First-principles data

zirconium(IV) fluoride (ZrF₄) (space group Ccce), atomically thin sheet, number of layers: 3 by EV93 -> ionization energy 9.34 eV
Cd₅S₂Se₂Te (space group Cm), (010) surface plane, d_slab = 8.6 Å by HISS -> ionization energy 6.59 eV
cotunnite HfO2 (space group Pnma), (010) surface, 4.9 Å film by r2SCAN+rVV10 -> ionization energy 7.80 eV
CsAuS (space group Cmcm), (100) surface plane, d_slab = 10.4 Å by DFT (LDA) -> ionization energy 4.29 eV
SnPt₂O₆, neutral oxygen monovacancy (V_O) (next to 1 Pt and 2 Sn) in a sheet, 27-atom simulation cell by GAM (remark: doubtful) -> ionization energy 6.72 eV
SrAuP (space group P63/mmc), (11-20) surface, 4.3 Å film by DFT-PBEsol -> ionization energy 3.56 eV
NiCuF₆ (space group R3̄), (112̄0) surface plane, d_slab = 4.9 Å by hybrid DFT (HSE06) -> ionization energy 11.25 eV
Rb₂ReBr₆ (space group Fm3̄m), (110) surface plane, d_slab = 11.1 Å by DFT-PBEsol (remark: not the ground state) -> ionization energy 5.46 eV
BaSiTe₃ (space group P1̄), (100) surface plane, d_slab = 5.6 Å by DFT (r2SCAN) -> ionization energy 5.15 eV
WAlO₄ (space group C2/m), (110) surface plane, d_slab = 9.7 Å by HSE03 -> ionization energy 5.99 eV
InSbSe₃ (space group Pnma), (100) surface plane, d_slab = 5.0 Å by DFT (r2SCAN) -> ionization energy 5.46 eV
K₂Ag₂GeS₄ (space group Fddd), (001) surface plane, d_slab = 10.4 Å by DFT (LDA) -> ionization energy 5.17 eV